ordered Ge0.5Si0.5 [#166] by self-consistent phonons (a learned potential corrected by r2SCAN, on DFT's structure as the potential relaxed it when warm) -> vibrational free energy at room temperature from SCPH with an r2SCAN-corrected potential 12.3 meV/atom, SCPH atomic volume at room temperature using an r2SCAN-corrected potential 21.48 Å³/atom, anharmonicity measure σ at room temperature from SCPH with an r2SCAN-corrected potential 0.15